Computed values

| Formula | System | Theory | Remark | Smallest-magnitude principal value of the ²⁷Al hyperfine tensor [MHz] | ²⁷Al principal hyperfine constant A_ii (middle in magnitude) [MHz] | Largest-magnitude principal value of the ²⁷Al hyperfine tensor [MHz] |
|---|---|---|---|---|---|---|
| sapphire (Al2O3) | Mo substitutional on Al, charge 0, spin 3/2, about C3 symmetry, nucleus: Al with 6 O at 1.82 to 1.99 Å, 3.27 Å from the atom with the most spin, mean of 3 alike | HSE | the isotropic part lacks core polarization | 4.50 | 4.71 | 6.62 |